Computed values

r²SCAN+D3(BJ) gives In3As2Sb [I-4m2] (remark: doubtful: it includes the strain energy of another functional's geometry) a formation enthalpy of -0.30 eV per atom.